Calculated properties

Crystal & Space group & System & Theory & Volume [Å³ per atom] \\
\hline
CdMg3S4 & Pmm2 & - & HSE12 & 23.2 \\
Zr3Hf2TiGe2Si & Amm2 & - & rMS-RPBEl & 19.1 \\
Mg$_2$Cu$_3$PtZn$_6$ & Imm2, no. 44 & - & r2SCAN meta-GGA & 15.1 \\
LaNi$_3$ZnAl & P2/m, no. 10 & - & HSE12s+SOC & 15.7 \\
In$_5$NP$_4$ & R3m, no. 160 & -3% uniaxial deformation along [0001] & HISS & 22.7 \\
Cs2KInCl6 & R-3 & - & r2SCAN meta-GGA & 33.0 \\
Y$_6$BiO$_{12}$ & R$\bar{3}$, no. 148 & - & SevenNet-l3i5 (machine-learned potential) & 14.4 \\
Ba$_2$GeTe$_5$ & Cm, no. 8 & - & HSE06 hybrid DFT & 38.6 \\